| Crystal | Space group | Theory | Result |
|---|---|---|---|
| triclinic C10H17N3O5 | P-1, #2 | r2SCAN+rVV10 | me* at 7° from b 4.5 mₑ; electron effective mass at 10° from the normal to the bc plane 16 mₑ; effective electron mass at 20° to the c direction 32 mₑ |
| monoclinic Ba3Fe2Ta6O21 | C2/c, #15 | r2SCAN+U | electron mass 6° off the a-axis 3.0 mₑ; electron effective mass along the b axis 3.6 mₑ; conduction-band effective mass at 6° from the normal to the (001) plane 4.2 mₑ |
| tetragonal CaPaNb2O8 | I-4, #82 | r2SCAN | ab-plane effective electron mass 5.7 mₑ; me*[001] 48 mₑ |
| Rb3Ag2NpBr9 | P-3m1 | r2SCAN+rVV10 | ab-plane effective electron mass 4.8 mₑ; me*[001] 37 mₑ |
| C13H17ClN4O4 | P21 | r2SCAN+rVV10 | electron effective mass at 11° from the normal to the bc plane 4.6 mₑ; effective electron mass at 11° to the c direction 11 mₑ |
| tetragonal CuMgRhF6 | P42nm, #102 | r2SCAN | ab-plane effective electron mass 2.7 mₑ; me*[001] 20 mₑ |
| orthorhombic Fr2AgAs | Cmcm, #63 | r2SCAN+rVV10 | me*[001] 0.21 mₑ; conduction-band effective mass along a 0.24 mₑ; electron effective mass along the b axis 0.48 mₑ |
| triclinic C23H16O | P-1, #2 | r2SCAN+rVV10 | electron effective mass along a direction 6° from [01−1] 14 mₑ; electron effective mass along a direction 22° from [111] 39 mₑ |
| Mg3Al7Si4O22 | Amm2 | r2SCAN | conduction-band effective mass along a 3.9 mₑ |
| triclinic RbAuSiH6 | P1, #1 | r2SCAN | electron effective mass along a direction 23° from [101] 0.46 mₑ; effective mass of electrons (18° from the normal to the a–c plane) 1.4 mₑ; electron effective mass along a direction 16° from [10−1] 1.4 mₑ |
| tetragonal Sr2OTe | P4/nmm, #129 | r2SCAN+rVV10 | ab-plane effective electron mass 0.27 mₑ; me*[001] 1.1 mₑ |
| orthorhombic Zn2TiON2 | Cmc21, #36 | r2SCAN | me*[001] 0.78 mₑ; conduction-band effective mass along a 2.0 mₑ; electron effective mass along the b axis 2.6 mₑ |
| RbAuH4 | C2/c | r2SCAN | effective electron mass at 4° to the c direction 0.48 mₑ; electron effective mass at 4° from the normal to the bc plane 0.82 mₑ; electron effective mass along the b axis 0.83 mₑ |
| monoclinic CsAlP2S7 | C2, #5 | r2SCAN+rVV10 | electron effective mass at 17° from the normal to the bc plane 0.67 mₑ; effective electron mass at 17° to the c direction 2.8 mₑ; electron effective mass along the b axis 3.0 mₑ |
| Hf2O(AsO4)2 | C2/m | r2SCAN | electron effective mass along the b axis 0.46 mₑ; electron effective mass at 4° from the normal to the bc plane 0.61 mₑ; effective electron mass at 4° to the c direction 1.0 mₑ |
| triclinic C22H24O4S2 | P-1, #2 | r2SCAN+rVV10 | electron effective mass along a direction 18° from [101] 1.1 mₑ; effective mass of electrons (28° from the normal to the a–c plane) 2.1 mₑ; electron effective mass along a direction 3° from [11−1] 24 mₑ |
| monoclinic Ba2LaInSe4 | P2/m, #10 | r2SCAN+rVV10 | electron effective mass along the b axis 0.35 mₑ; effective electron mass m*e (∥ [101]) 0.36 mₑ; electron effective mass along a direction 2° from [10−1] 3.4 mₑ |
| rhombohedral Sb2Te2S | R-3m, #166 | r2SCAN+rVV10 | ab-plane effective electron mass 0.11 mₑ; me*[001] 0.14 mₑ |
| monoclinic K2ZrRe2N6 | C2/m, #12 | r2SCAN | effective electron mass at 10° to the c direction 0.44 mₑ; electron effective mass along the b axis 0.46 mₑ; electron effective mass at 10° from the normal to the bc plane 1.1 mₑ |
| trigonal Sc2CHF | P3m1, #156 | r2SCAN | ab-plane effective electron mass 0.70 mₑ; me*[001] 12 mₑ |
| tetragonal Cs3IrF7 | P4/mbm, #127 | r2SCAN | ab-plane effective electron mass 47 mₑ |
| monoclinic SrVN2 | P21/c, #14 | r2SCAN | effective electron mass at 12° to the c direction 0.99 mₑ; electron effective mass along the b axis 2.1 mₑ; electron effective mass at 12° from the normal to the bc plane 2.2 mₑ |
| trigonal KNa2RhH6 | P-3m1, #164 | r2SCAN | ab-plane effective electron mass 0.71 mₑ; me*[001] 0.58 mₑ |
| triclinic (C4H6O2N2)(C4H4O4) | P-1, #2 | r2SCAN+rVV10 | electron mass 21° off the a-axis 1.1 mₑ; effective mass of electrons (10° from the normal to the a–c plane) 3.4 mₑ; effective electron mass at 18° to the c direction 4.8 mₑ |